Computed values

[r2SCAN] Al3AgSr3 in C2/m, no. 12: cell volume per atom = 29.7 A^3/atom